Calculations on N on C's site next to a vacancy of C in 4H-SiC [P63mc] (4H polytype, charge 0, spin 1/2, on the hexagonal site of C and the quasi-cubic site of C, about Cs symmetry, nucleus: C with 4 Si at 1.87 to 1.90 Å, 1.88 Å from the atom with the most spin, mean of 2 alike) with PBEsol on HSE06 geometries yield a ¹³C isotropic hyperfine parameter a_iso of 17.2 MHz, a dipolar ¹³C hyperfine coupling constant T (A∥ = a_iso + 2T) of 7.22 MHz and an integrated spin magnetization in the atom's Voronoi volume of 0.068 electrons.